Relaxed structures from a DFT study of P on Si's site at the C core of the basal 90° Shockley partial in SiC (P63mc)

They can include metastable forms and reference structures, such as a clean host or a free molecule. Learned potentials proposed many of the starting structures, and made any amorphous part.

The defect in the dipole's cell (C448PSi447, net moment 1 μB), relaxed in r2SCAN:
896
Lattice="19.5304 -20.1947 -1.4829 17.7455 20.1947 1.5496 0 0 12.3107" pbc="T T T"
C 7.028 -2.983 -0.088
Si 5.339 -2.256 -0.104
C 19.108 -17.97 -0.027
Si 20.902 -17.345 -0.031
C 20.986 -15.451 -0.008
C 15.692 -15.424 -0.006
Si 17.463 -14.802 -0.003
Si 22.776 -14.825 -0.003
C 17.5 -12.907 0.016
C 22.816 -12.92 0.022
Si 15.736 -12.278 0.018
Si 21.041 -12.285 0.021
Si 26.389 -12.311 0.044
C 10.428 -10.416 0.027
C 15.735 -10.395 0.035
C 21.052 -10.39 0.039
C 26.399 -10.395 0.05
Si 13.962 -9.781 0.035
Si 19.272 -9.759 0.041
Si 24.619 -9.744 0.047
C 8.647 -7.952 0.006
Si 10.418 -7.362 0.039
C 31.815 -5.316 0.032
Si 6.934 -4.86 -0.029
Si 28.18 -4.563 0.04
C 33.743 -2.812 0.002
C 28.171 -2.593 0.014
Si 31.971 -2.146 -0.007
C 13.938 -7.898 0.052
C 19.248 -7.863 0.059
C 24.615 -7.829 0.06
C 29.973 -7.823 0.052
Si 15.696 -7.26 0.06
Si 21.022 -7.229 0.063
Si 26.4 -7.17 0.062
C 10.408 -5.502 0.06
C 15.639 -5.373 0.082
C 20.965 -5.338 0.081
C 26.383 -5.253 0.073
Si 12.139 -4.822 0.087
Si 17.391 -4.727 0.086
Si 22.737 -4.689 0.085
C 12.081 -2.934 0.132
C 17.267 -2.835 0.105
C 22.614 -2.798 0.108
Si 15.477 -2.217 0.119
Si 20.79 -2.185 0.106
Si 26.216 -2.063 0.112
C 15.249 -0.334 0.146
C 20.563 -0.303 0.12
Si 18.766 0.323 0.118
Si 10.33 -2.4 0.166
C 25.813 -0.221 0.237
Si 13.43 0.283 0.199
Si 24.036 0.365 0.158
C 9.898 -0.577 0.449
C 8.314 -0.561 1.099
C 4.448 -2.877 1.447
Si 7.891 -2.391 1.445
C 2.94 -0.319 1.414
C 29.642 -0.19 1.375
Si 4.762 0.294 1.367
C 4.941 2.183 1.429
Si 6.777 2.769 1.437
Si 18.246 -17.333 1.514
C 23.659 -15.471 1.531
C 18.331 -15.44 1.532
Si 14.832 -14.779 1.536
Si 20.11 -14.811 1.535
Si 7.764 -7.357 1.54
C 7.779 -5.497 1.523
C 31.005 -2.758 1.542
Si 2.719 -2.214 1.452
Si 34.674 -2.184 1.535
Si 29.211 -2.037 1.521
C 34.891 -0.291 1.506
Si 36.688 0.333 1.51
Si 31.418 0.384 1.464
C 31.591 2.275 1.516
Si 33.36 2.88 1.524
Si 28.166 3.012 1.536
C 6.822 4.675 1.492
C 28.179 4.867 1.55
Si 29.948 5.446 1.549
C 12.206 9.779 1.55
Si 10.429 10.443 1.543
C 15.801 12.309 1.532
C 21.1 12.283 1.534
Si 17.584 12.931 1.529
Si 22.87 12.883 1.536
Si 12.242 12.979 1.53
C 17.647 14.824 1.508
C 22.911 14.763 1.512
Si 14.101 15.487 1.508
Si 19.435 15.451 1.503
C 19.561 17.349 1.472
Si 17.814 17.996 1.476
C 14.857 -12.893 1.554
C 20.152 -12.912 1.556
C 25.489 -12.945 1.575
Si 13.091 -12.275 1.556
Si 18.383 -12.283 1.558
Si 23.712 -12.292 1.566
C 13.087 -10.404 1.571
C 18.388 -10.393 1.576
C 23.725 -10.388 1.582
Si 11.312 -9.81 1.568
Si 16.613 -9.766 1.578
Si 21.942 -9.752 1.582
Si 27.291 -9.742 1.592
C 11.3 -7.943 1.578
C 16.585 -7.874 1.596
C 21.926 -7.849 1.599
C 27.296 -7.816 1.598
Si 13.053 -7.301 1.594
Si 18.351 -7.242 1.601
Si 23.707 -7.205 1.602
Si 29.08 -7.163 1.59
C 13.016 -5.424 1.619
C 18.29 -5.354 1.621
C 23.663 -5.309 1.619
C 29.094 -5.232 1.58
Si 9.539 -4.923 1.605
Si 14.751 -4.753 1.627
Si 20.052 -4.712 1.624
Si 30.926 -4.654 1.569
Si 25.445 -4.639 1.621
C 19.926 -2.82 1.643
C 25.345 -2.745 1.649
Si 18.122 -2.2 1.646
Si 23.483 -2.151 1.65
C 10.509 2.082 1.643
C 15.934 2.202 1.644
C 21.244 2.23 1.633
C 26.429 2.387 1.624
Si 12.304 2.773 1.644
Si 17.701 2.838 1.632
Si 22.988 2.873 1.63
C 12.236 4.672 1.601
C 17.613 4.726 1.606
C 22.919 4.76 1.603
Si 8.627 5.288 1.558
Si 14.021 5.334 1.6
Si 19.38 5.364 1.601
Si 24.666 5.424 1.592
C 8.637 7.218 1.553
C 13.991 7.24 1.577
C 19.338 7.258 1.58
C 24.642 7.299 1.577
C 29.954 7.32 1.565
Si 12.204 7.867 1.568
Si 17.559 7.88 1.576
Si 22.869 7.89 1.577
Si 28.179 7.915 1.567
C 17.551 9.771 1.556
C 22.856 9.765 1.562
Si 15.776 10.408 1.551
Si 21.089 10.394 1.555
Si 26.397 10.374 1.567
C 9.557 -3.091 1.66
C 14.646 -2.859 1.657
Si 12.869 -2.258 1.685
C 17.911 -0.316 1.659
C 23.199 -0.278 1.687
Si 16.105 0.31 1.676
Si 21.411 0.337 1.661
C 12.574 -0.378 1.761
Si 26.632 0.529 1.812
Si 10.707 0.188 1.891
Si 7.491 0.211 2.751
C 5.625 -0.36 2.876
Si 28.819 0.54 2.884
Si 20.902 -17.345 3.047
Si 6.933 -4.856 3.047
C 7.017 -2.98 2.995
Si 5.336 -2.253 2.976
C 32.252 -0.262 3.013
Si 2.077 0.321 2.963
Si 34.041 0.348 3.042
C 7.687 2.105 2.966
C 2.245 2.213 2.985
Si 4.056 2.828 2.978
Si 5.93 5.335 3.033
C 14.979 14.841 3.049
C 20.292 14.807 3.046
Si 22.071 15.42 3.043
Si 16.78 15.466 3.044
C 16.903 17.363 3.02
C 19.108 -17.97 3.05
C 20.986 -15.451 3.069
C 15.692 -15.424 3.072
Si 17.463 -14.802 3.074
Si 22.776 -14.825 3.074
C 17.5 -12.907 3.094
C 22.816 -12.92 3.1
Si 15.736 -12.278 3.096
Si 21.041 -12.285 3.099
Si 26.389 -12.31 3.122
C 10.428 -10.415 3.104
C 15.735 -10.395 3.113
C 21.052 -10.39 3.117
C 26.399 -10.395 3.128
Si 13.962 -9.781 3.113
Si 19.272 -9.759 3.119
Si 24.619 -9.744 3.125
C 8.647 -7.952 3.084
C 13.939 -7.899 3.131
C 19.248 -7.862 3.137
C 24.615 -7.829 3.138
C 29.973 -7.823 3.129
Si 10.418 -7.36 3.118
Si 15.695 -7.26 3.138
Si 21.022 -7.228 3.14
Si 26.4 -7.17 3.14
C 10.41 -5.507 3.142
C 31.815 -5.316 3.11
Si 28.18 -4.563 3.117
C 33.743 -2.812 3.079
C 28.171 -2.593 3.091
Si 31.971 -2.146 3.07
C 34.211 2.24 3.061
C 29.01 2.397 3.058
Si 9.543 2.696 3.135
Si 30.765 2.938 3.06
C 9.529 4.626 3.116
C 14.934 4.711 3.145
C 20.274 4.738 3.144
C 25.545 4.829 3.132
C 30.814 4.817 3.083
Si 11.321 5.3 3.13
Si 16.711 5.354 3.14
Si 22.032 5.379 3.139
Si 27.301 5.46 3.097
C 11.31 7.221 3.109
C 16.671 7.252 3.118
C 21.995 7.267 3.119
C 27.294 7.325 3.105
Si 9.531 7.869 3.093
Si 14.885 7.875 3.112
Si 20.22 7.881 3.116
Si 25.52 7.907 3.113
C 9.537 9.79 3.082
C 14.882 9.773 3.093
C 20.207 9.767 3.097
C 25.511 9.772 3.106
Si 13.105 10.419 3.087
Si 18.438 10.403 3.092
Si 23.737 10.381 3.098
C 13.128 12.329 3.071
C 18.459 12.299 3.071
C 23.739 12.258 3.08
Si 14.92 12.946 3.067
Si 20.234 12.917 3.069
C 15.64 -5.374 3.161
C 20.964 -5.338 3.159
C 26.383 -5.253 3.151
Si 12.138 -4.821 3.163
Si 17.391 -4.727 3.164
Si 22.736 -4.689 3.163
C 12.081 -2.935 3.21
C 17.271 -2.835 3.186
C 22.613 -2.798 3.186
Si 10.322 -2.408 3.238
Si 15.481 -2.218 3.198
Si 20.789 -2.185 3.184
Si 26.216 -2.063 3.189
C 15.25 -0.334 3.224
C 20.563 -0.303 3.198
Si 18.765 0.323 3.195
Si 24.036 0.365 3.235
C 13.243 2.171 3.195
C 18.601 2.215 3.174
C 23.862 2.259 3.173
Si 15.02 2.82 3.179
Si 20.357 2.85 3.168
Si 25.572 2.96 3.161
C 25.813 -0.221 3.314
Si 13.429 0.282 3.271
C 9.897 -0.577 3.528
C 8.312 -0.558 4.178
Si 4.761 0.294 4.445
C 4.447 -2.876 4.529
Si 7.89 -2.388 4.521
Si 2.718 -2.214 4.532
C 2.939 -0.319 4.493
C 29.642 -0.19 4.453
Si 31.418 0.384 4.542
C 4.941 2.184 4.508
Si 6.777 2.771 4.514
C 19.564 17.349 4.55
C 18.016 19.891 4.53
Si 18.246 -17.333 4.592
C 23.659 -15.471 4.609
C 18.331 -15.44 4.61
Si 14.832 -14.779 4.614
Si 20.11 -14.811 4.612
C 14.857 -12.893 4.632
C 20.152 -12.912 4.634
Si 13.091 -12.275 4.634
Si 18.383 -12.283 4.636
Si 23.712 -12.292 4.644
C 13.087 -10.404 4.649
Si 11.312 -9.809 4.646
Si 7.765 -7.355 4.616
C 7.78 -5.495 4.601
Si 30.926 -4.654 4.646
C 31.005 -2.758 4.62
Si 34.674 -2.184 4.612
Si 29.211 -2.037 4.599
C 34.891 -0.291 4.584
Si 36.688 0.333 4.588
C 31.591 2.276 4.593
Si 33.36 2.88 4.602
Si 28.166 3.012 4.613
C 6.822 4.677 4.57
C 28.179 4.867 4.628
Si 8.627 5.29 4.636
Si 29.948 5.446 4.626
C 8.637 7.22 4.631
C 29.954 7.32 4.642
Si 12.204 7.868 4.646
Si 28.179 7.916 4.645
C 12.206 9.779 4.628
C 17.551 9.771 4.634
C 22.856 9.765 4.64
Si 10.429 10.443 4.621
Si 15.777 10.408 4.628
Si 21.089 10.394 4.633
Si 26.397 10.375 4.645
C 15.801 12.31 4.609
C 21.1 12.283 4.612
Si 17.585 12.932 4.606
Si 22.87 12.883 4.613
Si 12.242 12.979 4.608
C 17.648 14.824 4.586
C 22.91 14.763 4.59
Si 14.101 15.487 4.585
Si 19.437 15.451 4.58
Si 17.816 17.996 4.553
C 25.489 -12.944 4.653
C 18.388 -10.393 4.654
C 23.725 -10.388 4.659
Si 16.613 -9.766 4.656
Si 21.942 -9.752 4.66
Si 27.291 -9.742 4.67
C 11.3 -7.942 4.658
C 16.585 -7.874 4.674
C 21.926 -7.849 4.676
C 27.296 -7.816 4.676
Si 13.053 -7.301 4.671
Si 18.351 -7.242 4.679
Si 23.707 -7.205 4.68
Si 29.08 -7.163 4.667
C 13.016 -5.423 4.698
C 18.29 -5.354 4.699
C 23.663 -5.309 4.696
C 29.094 -5.232 4.657
Si 9.539 -4.92 4.682
Si 14.752 -4.753 4.705
Si 20.052 -4.712 4.702
Si 25.445 -4.639 4.698
C 14.646 -2.859 4.737
C 19.926 -2.82 4.722
C 25.345 -2.745 4.727
Si 18.122 -2.2 4.726
Si 23.483 -2.151 4.727
C 17.912 -0.316 4.737
Si 21.411 0.337 4.739
C 10.51 2.084 4.723
C 15.935 2.202 4.722
C 21.244 2.23 4.711
C 26.429 2.387 4.702
Si 12.305 2.774 4.721
Si 17.701 2.838 4.71
Si 22.988 2.873 4.708
C 12.236 4.673 4.679
C 17.613 4.727 4.683
C 22.919 4.76 4.681
Si 14.022 5.334 4.677
Si 19.38 5.364 4.679
Si 24.666 5.425 4.67
C 13.991 7.24 4.654
C 19.339 7.258 4.658
C 24.642 7.299 4.655
Si 17.559 7.88 4.654
Si 22.87 7.89 4.655
C 9.557 -3.087 4.757
Si 12.869 -2.258 4.754
C 12.575 -0.377 4.838
C 23.199 -0.278 4.765
Si 16.106 0.31 4.753
Si 26.632 0.529 4.89
Si 10.709 0.19 4.96
Si 7.491 0.212 5.824
C 5.626 -0.36 5.955
Si 2.076 0.322 6.042
Si 28.819 0.54 5.962
C 7.686 2.105 6.045
C 19.108 -17.969 6.128
Si 20.902 -17.345 6.124
C 20.986 -15.451 6.147
C 15.692 -15.424 6.149
Si 6.934 -4.856 6.123
C 7.025 -2.98 6.08
Si 5.337 -2.253 6.056
Si 31.971 -2.146 6.148
C 32.252 -0.262 6.09
Si 34.041 0.348 6.12
C 2.245 2.213 6.063
C 34.211 2.24 6.138
C 29.01 2.397 6.135
Si 4.055 2.828 6.055
Si 30.766 2.938 6.138
Si 5.93 5.336 6.111
C 13.128 12.329 6.149
C 18.459 12.299 6.149
Si 14.92 12.946 6.145
Si 20.234 12.917 6.147
C 14.979 14.841 6.127
C 20.292 14.807 6.124
Si 22.071 15.42 6.12
Si 16.78 15.466 6.121
C 16.903 17.363 6.097
Si 17.463 -14.802 6.152
Si 22.776 -14.825 6.152
C 17.5 -12.907 6.171
C 22.816 -12.92 6.177
Si 15.736 -12.278 6.174
Si 21.041 -12.285 6.177
Si 26.389 -12.31 6.2
C 10.428 -10.416 6.182
C 15.735 -10.395 6.191
C 21.052 -10.39 6.195
C 26.399 -10.395 6.205
Si 13.962 -9.781 6.191
Si 19.272 -9.759 6.196
Si 24.619 -9.743 6.202
C 8.648 -7.95 6.162
C 13.939 -7.898 6.209
C 19.248 -7.863 6.214
C 24.615 -7.828 6.216
C 29.973 -7.822 6.207
Si 10.418 -7.359 6.196
Si 15.696 -7.26 6.216
Si 21.022 -7.229 6.218
Si 26.4 -7.17 6.217
C 10.409 -5.499 6.224
C 15.639 -5.374 6.241
C 20.965 -5.338 6.236
C 26.383 -5.253 6.229
C 31.815 -5.316 6.187
Si 12.139 -4.82 6.238
Si 17.391 -4.727 6.243
Si 22.737 -4.689 6.241
Si 28.18 -4.563 6.195
C 33.743 -2.811 6.157
C 28.171 -2.593 6.169
Si 9.542 2.695 6.212
Si 20.357 2.85 6.246
Si 25.572 2.96 6.239
C 9.529 4.625 6.195
C 14.934 4.711 6.222
C 20.274 4.738 6.222
C 25.545 4.829 6.21
C 30.814 4.817 6.161
Si 11.321 5.3 6.208
Si 16.711 5.355 6.218
Si 22.032 5.379 6.216
Si 27.301 5.46 6.175
C 11.31 7.221 6.186
C 16.671 7.252 6.195
C 21.995 7.267 6.197
C 27.294 7.326 6.182
Si 9.531 7.87 6.171
Si 14.885 7.875 6.19
Si 20.22 7.882 6.193
Si 25.52 7.907 6.191
C 9.537 9.79 6.16
C 14.882 9.773 6.17
C 20.207 9.767 6.175
C 25.511 9.772 6.184
Si 13.105 10.419 6.164
Si 18.438 10.403 6.169
Si 23.737 10.382 6.176
C 23.739 12.258 6.158
C 12.081 -2.932 6.288
C 17.267 -2.835 6.266
C 22.614 -2.798 6.263
Si 10.329 -2.397 6.313
Si 15.477 -2.218 6.277
Si 20.79 -2.185 6.262
Si 26.216 -2.063 6.267
C 15.251 -0.334 6.303
C 20.563 -0.303 6.276
Si 13.434 0.285 6.343
Si 18.766 0.323 6.273
Si 24.036 0.365 6.313
C 13.244 2.172 6.273
C 18.601 2.216 6.252
C 23.862 2.259 6.251
Si 15.021 2.822 6.256
C 25.813 -0.221 6.392
C 9.898 -0.576 6.606
C 8.316 -0.554 7.255
C 29.642 -0.19 7.531
Si 4.761 0.295 7.522
C 4.441 -2.876 7.604
Si 7.88 -2.378 7.606
Si 2.714 -2.213 7.608
C 2.939 -0.318 7.571
Si 31.418 0.384 7.619
C 4.941 2.184 7.586
Si 6.775 2.772 7.591
C 6.821 4.677 7.648
C 19.561 17.349 7.627
Si 17.814 17.996 7.63
C 18.016 19.892 7.608
Si 18.246 -17.333 7.67
C 23.659 -15.471 7.687
C 18.331 -15.44 7.688
Si 14.833 -14.779 7.692
Si 20.11 -14.811 7.69
C 14.858 -12.893 7.71
C 20.152 -12.912 7.711
C 25.489 -12.944 7.731
Si 13.091 -12.276 7.711
Si 18.383 -12.283 7.713
Si 23.712 -12.292 7.722
C 13.087 -10.405 7.726
C 18.388 -10.393 7.731
C 23.725 -10.388 7.737
Si 11.313 -9.813 7.723
Si 16.613 -9.766 7.733
Si 21.942 -9.752 7.737
Si 27.291 -9.742 7.748
C 11.301 -7.945 7.733
Si 7.767 -7.354 7.694
Si 13.053 -7.302 7.75
Si 29.08 -7.163 7.745
C 7.784 -5.488 7.679
C 29.094 -5.232 7.735
Si 30.926 -4.654 7.724
C 31.005 -2.758 7.697
Si 34.673 -2.184 7.69
Si 29.211 -2.037 7.677
C 34.891 -0.291 7.662
Si 36.688 0.333 7.665
C 31.591 2.276 7.671
Si 33.36 2.88 7.679
Si 28.166 3.012 7.691
C 28.179 4.867 7.705
Si 8.626 5.29 7.714
Si 24.666 5.425 7.747
Si 29.948 5.446 7.704
C 8.637 7.22 7.709
C 13.991 7.24 7.732
C 19.339 7.258 7.735
C 24.642 7.299 7.732
C 29.954 7.32 7.72
Si 12.204 7.867 7.723
Si 17.559 7.88 7.731
Si 22.87 7.89 7.732
Si 28.179 7.916 7.722
C 12.206 9.779 7.706
C 17.551 9.771 7.712
C 22.856 9.766 7.717
Si 10.429 10.443 7.698
Si 15.776 10.408 7.706
Si 21.089 10.395 7.711
Si 26.397 10.376 7.722
C 15.801 12.309 7.687
C 21.101 12.283 7.69
Si 17.584 12.932 7.684
Si 22.871 12.884 7.691
Si 12.242 12.979 7.685
C 17.647 14.824 7.664
C 22.911 14.764 7.669
Si 14.101 15.487 7.663
Si 19.435 15.451 7.658
C 16.586 -7.874 7.752
C 21.927 -7.85 7.754
C 27.296 -7.816 7.753
Si 18.352 -7.243 7.756
Si 23.707 -7.205 7.757
C 13.014 -5.418 7.778
C 18.291 -5.354 7.777
C 23.663 -5.309 7.774
Si 9.544 -4.928 7.767
Si 14.752 -4.754 7.785
Si 20.053 -4.712 7.779
Si 25.445 -4.639 7.776
C 14.635 -2.859 7.823
C 19.927 -2.82 7.799
C 25.346 -2.745 7.804
Si 12.865 -2.248 7.822
Si 18.124 -2.2 7.803
Si 23.484 -2.151 7.805
C 17.912 -0.315 7.815
C 23.199 -0.278 7.842
Si 16.107 0.312 7.83
Si 21.411 0.337 7.817
C 10.51 2.077 7.805
C 15.936 2.203 7.8
C 21.244 2.23 7.789
C 26.429 2.387 7.779
Si 12.307 2.773 7.8
Si 17.702 2.839 7.788
Si 22.988 2.873 7.785
C 12.236 4.671 7.757
C 17.613 4.727 7.761
C 22.919 4.76 7.758
Si 14.022 5.334 7.755
Si 19.381 5.364 7.756
C 9.579 -3.065 7.88
C 12.581 -0.375 7.914
Si 10.728 0.188 8.024
Si 26.632 0.529 7.968
Si 7.49 0.213 8.899
C 5.628 -0.36 9.033
Si 28.819 0.54 9.04
C 7.008 -2.982 9.147
Si 5.326 -2.253 9.13
Si 2.076 0.322 9.119
C 7.685 2.104 9.122
C 2.245 2.213 9.141
Si 4.055 2.829 9.133
C 19.108 -17.969 9.206
Si 20.902 -17.344 9.202
C 20.986 -15.45 9.225
C 15.692 -15.424 9.227
Si 17.463 -14.802 9.23
Si 22.776 -14.825 9.23
C 17.5 -12.907 9.249
C 8.647 -7.953 9.239
Si 6.928 -4.858 9.201
C 33.743 -2.812 9.235
C 28.171 -2.593 9.247
Si 31.971 -2.145 9.226
C 32.252 -0.262 9.168
Si 34.041 0.348 9.197
C 34.211 2.24 9.216
C 29.01 2.397 9.213
Si 30.766 2.938 9.215
C 30.814 4.817 9.238
Si 5.929 5.336 9.189
Si 9.531 7.869 9.248
C 9.537 9.79 9.237
C 14.882 9.772 9.248
Si 13.105 10.419 9.242
Si 18.438 10.403 9.247
C 13.128 12.329 9.227
C 18.459 12.299 9.226
C 23.741 12.261 9.235
Si 14.92 12.946 9.223
Si 20.233 12.917 9.224
C 14.979 14.841 9.205
C 20.291 14.807 9.202
Si 22.068 15.42 9.197
Si 16.779 15.466 9.199
C 16.902 17.363 9.175
C 22.816 -12.92 9.255
Si 15.736 -12.278 9.251
Si 21.041 -12.285 9.254
Si 26.389 -12.311 9.277
C 10.428 -10.416 9.259
C 15.735 -10.396 9.268
C 21.052 -10.39 9.272
C 26.399 -10.395 9.283
Si 13.962 -9.782 9.269
Si 19.272 -9.76 9.274
Si 24.619 -9.744 9.28
C 13.939 -7.899 9.286
C 19.248 -7.863 9.292
C 24.615 -7.829 9.293
C 29.973 -7.823 9.285
Si 10.419 -7.373 9.272
Si 15.697 -7.261 9.293
Si 21.022 -7.229 9.296
Si 26.4 -7.17 9.295
C 10.411 -5.516 9.296
C 15.641 -5.375 9.317
C 20.965 -5.338 9.314
C 26.383 -5.253 9.306
C 31.815 -5.316 9.265
Si 12.13 -4.837 9.318
Si 17.392 -4.727 9.319
Si 22.737 -4.689 9.318
Si 28.18 -4.563 9.273
C 17.27 -2.834 9.341
C 22.614 -2.798 9.341
Si 20.791 -2.185 9.339
Si 26.217 -2.063 9.345
C 18.601 2.216 9.33
C 23.862 2.259 9.328
Si 9.54 2.695 9.29
Si 15.023 2.821 9.334
Si 20.357 2.85 9.324
Si 25.572 2.96 9.317
C 9.528 4.624 9.271
C 14.934 4.71 9.3
C 20.274 4.738 9.299
C 25.545 4.829 9.287
Si 11.32 5.299 9.286
Si 16.711 5.355 9.295
Si 22.032 5.379 9.294
Si 27.301 5.46 9.253
C 11.31 7.22 9.264
C 16.67 7.252 9.273
C 21.995 7.267 9.274
C 27.294 7.325 9.26
Si 14.885 7.874 9.268
Si 20.22 7.882 9.271
Si 25.52 7.906 9.268
C 20.207 9.767 9.252
C 25.511 9.772 9.261
Si 23.738 10.383 9.253
C 12.022 -2.91 9.368
P 10.315 -2.418 9.401
Si 15.482 -2.215 9.354
C 15.251 -0.332 9.38
C 20.563 -0.303 9.353
Si 13.434 0.284 9.427
Si 18.766 0.324 9.351
Si 24.036 0.365 9.391
C 13.245 2.17 9.35
C 25.813 -0.221 9.47
C 9.917 -0.633 9.678
C 8.33 -0.577 10.313
C 2.939 -0.319 10.648
C 29.642 -0.19 10.608
Si 4.76 0.295 10.6
Si 18.246 -17.333 10.747
C 4.442 -2.877 10.683
Si 7.872 -2.392 10.665
Si 2.715 -2.214 10.687
C 34.891 -0.291 10.739
Si 36.688 0.333 10.743
Si 31.418 0.384 10.697
C 4.94 2.184 10.663
C 31.591 2.275 10.749
Si 6.775 2.771 10.67
C 6.821 4.676 10.726
C 17.647 14.824 10.741
C 22.908 14.762 10.745
Si 14.1 15.487 10.741
Si 19.435 15.451 10.736
C 19.561 17.349 10.705
Si 17.814 17.996 10.709
C 18.015 19.892 10.685
C 23.659 -15.471 10.764
C 18.331 -15.44 10.765
Si 14.833 -14.779 10.769
Si 20.11 -14.811 10.768
C 14.858 -12.893 10.787
C 20.152 -12.912 10.789
C 25.489 -12.945 10.809
Si 13.091 -12.276 10.789
Si 18.383 -12.283 10.791
Si 23.712 -12.292 10.799
C 13.087 -10.405 10.804
C 18.388 -10.393 10.809
C 23.725 -10.388 10.815
Si 11.313 -9.813 10.802
Si 16.613 -9.766 10.811
Si 21.942 -9.752 10.815
Si 27.291 -9.742 10.825
C 11.301 -7.945 10.812
C 16.586 -7.874 10.829
C 21.927 -7.85 10.832
C 27.296 -7.816 10.831
Si 7.765 -7.358 10.772
Si 13.053 -7.302 10.825
Si 18.352 -7.243 10.834
Si 23.707 -7.205 10.835
Si 29.08 -7.163 10.823
C 7.78 -5.494 10.754
C 13.014 -5.418 10.85
C 29.094 -5.232 10.813
Si 9.54 -4.941 10.83
Si 30.926 -4.654 10.802
C 9.573 -3.081 10.846
C 31.005 -2.758 10.775
Si 34.673 -2.184 10.768
Si 29.211 -2.037 10.754
Si 33.36 2.88 10.757
Si 28.166 3.012 10.769
C 12.234 4.668 10.834
C 17.613 4.727 10.839
C 22.919 4.76 10.836
C 28.179 4.867 10.783
Si 8.626 5.289 10.792
Si 14.021 5.332 10.833
Si 19.38 5.364 10.834
Si 24.666 5.425 10.825
Si 29.948 5.445 10.781
C 8.637 7.219 10.786
C 13.99 7.239 10.81
C 19.338 7.258 10.813
C 24.642 7.299 10.81
C 29.954 7.32 10.798
Si 12.204 7.867 10.801
Si 17.559 7.88 10.809
Si 22.87 7.89 10.81
Si 28.179 7.915 10.8
C 12.206 9.779 10.783
C 17.551 9.771 10.789
C 22.856 9.766 10.795
Si 10.429 10.443 10.776
Si 15.776 10.408 10.784
Si 21.088 10.394 10.788
Si 26.396 10.373 10.799
C 15.801 12.309 10.765
C 21.1 12.283 10.767
Si 17.584 12.931 10.762
Si 22.87 12.883 10.769
Si 12.242 12.979 10.763
C 18.291 -5.354 10.854
C 23.663 -5.309 10.852
Si 14.752 -4.754 10.858
Si 20.053 -4.712 10.857
Si 25.445 -4.639 10.854
C 14.636 -2.859 10.882
C 19.927 -2.82 10.876
C 25.346 -2.745 10.882
Si 12.867 -2.247 10.929
Si 18.124 -2.2 10.88
Si 23.484 -2.151 10.883
C 17.912 -0.315 10.892
C 23.199 -0.278 10.92
Si 16.107 0.312 10.909
Si 21.411 0.337 10.894
C 10.504 2.065 10.868
C 15.935 2.203 10.878
C 21.244 2.23 10.866
C 26.429 2.387 10.857
Si 12.304 2.768 10.874
Si 17.702 2.838 10.866
Si 22.988 2.873 10.863
C 12.575 -0.376 10.995
Si 26.632 0.529 11.045
Si 10.713 0.177 11.131
Si 7.494 0.208 11.986
C 5.63 -0.362 12.106
Si 28.819 0.54 12.117
C 32.252 -0.262 12.246
Si 2.076 0.322 12.197
C 7.687 2.101 12.196
C 2.245 2.213 12.218
Si 4.055 2.828 12.211
Si 34.041 0.348 12.275
C 34.211 2.24 12.294
C 29.01 2.397 12.291
Si 30.765 2.938 12.293
C 9.529 4.621 12.347
C 30.814 4.817 12.316
Si 5.93 5.335 12.266
Si 27.301 5.46 12.33
C 11.31 7.219 12.341
C 27.294 7.325 12.338
Si 9.531 7.869 12.326
Si 14.885 7.874 12.346
Si 20.22 7.881 12.349
Si 25.52 7.906 12.346
C 9.537 9.79 12.315
C 14.882 9.772 12.326
C 20.207 9.767 12.33
C 25.511 9.772 12.339
Si 13.105 10.419 12.32
Si 18.438 10.403 12.325
Si 23.737 10.381 12.331
C 13.128 12.329 12.304
C 18.459 12.299 12.304
C 23.739 12.259 12.313
Si 14.92 12.946 12.3
Si 20.233 12.916 12.302
C 14.979 14.841 12.282
C 20.291 14.806 12.279
Si 22.069 15.419 12.276
Si 16.779 15.466 12.277
C 16.902 17.363 12.253
C 13.242 2.17 12.427
C 18.601 2.216 12.408
C 23.862 2.259 12.406
Si 9.543 2.69 12.367
Si 15.02 2.821 12.411
Si 20.357 2.85 12.402
Si 25.572 2.96 12.394
C 14.934 4.71 12.378
C 20.274 4.738 12.377
C 25.545 4.829 12.365
Si 11.321 5.298 12.364
Si 16.71 5.354 12.373
Si 22.032 5.379 12.372
C 16.67 7.252 12.351
C 21.995 7.267 12.352
C 18.015 19.892 13.763
